Calculated properties

NiPt2SnSb2 (P63/mmc)
functional: r²SCAN
total magnetic moment per atom: 0.0 Bohr magnetons per atom

(013) orthorhombic Zr2GaSi3 surface (Amm2, no. 38)
functional: r²SCAN
surface formation energy: 1.7 J/m²

triclinic LiCu5Mg3Zn4Al4Se16 (P1, no. 1)
functional: r²SCAN
modulus of elasticity in shear: 27 GPa
tensile modulus: 71 GPa

(10-1) triclinic Hf2Ta4Rh5Ir2Sb7 surface (P1, no. 1)
functional: r²SCAN
remark: may be polar
surface formation energy: 1.8 J/m²